Simulation summary

We ran r2SCAN+rVV10 on triclinic C$_{20}$H$_{22}$AuF$_{6}$N$_{2}$O$_{6}$Sb in #2 and found that its hole eff. mass (7° from [1$\bar{1}$$\bar{1}$]) is 1.9 m_0, its hole eff. mass (26° from [111]) is 9.4 m_0 and its hole eff. mass (11° from [01$\bar{1}$]) is 45 m_0.

When monoclinic Mn$_{2}$CdCl$_{6}$ in #12 is calculated with r2SCAN+U+rVV10, the effective mass of holes in the b direction is 0.85 m_0 and the hole effective mass along c is 8.4 m_0.

We ran r2SCAN on monoclinic BeGdTlF$_{6}$ in #11 and found that its effective hole mass parallel to a is 2.1 m_0, its effective mass of holes in the b direction is 2.3 m_0 and its hole effective mass perpendicular to the ab plane is 37 m_0.

When tetragonal CrAl$_{2}$S$_{4}$ in #82 is calculated with r2SCAN, the hole effective mass in the ab plane is 12 m_0 and the hole effective mass along c is 12 m_0.

We ran r2SCAN on monoclinic HoTbPm$_{2}$N$_{4}$ in #10 and found that its effective mass of holes in the b direction is 0.46 m_0, its hole effective mass at 3° from the a axis is 0.48 m_0 and its hole effective mass m$_{h}$* at 3° from the (001) normal is 0.50 m_0.

When orthorhombic BaTeO$_{4}$ in #60 is calculated with r2SCAN, the effective hole mass parallel to a is 1.5 m_0, the hole effective mass along c is 2.6 m_0 and the effective mass of holes in the b direction is 3.2 m_0.

When monoclinic Au$_{2}$KF$_{7}$ in #15 is calculated with r2SCAN, the hole effective mass m$_{h}$* at 15° from the (001) normal is 7.0 m_0, the effective mass of holes in the b direction is 7.2 m_0 and the hole effective mass at 15° from the a axis is 33 m_0.

We ran r2SCAN on tetragonal PbFr$_{2}$F$_{4}$ in #139 and found that its hole effective mass in the ab plane is 0.43 m_0.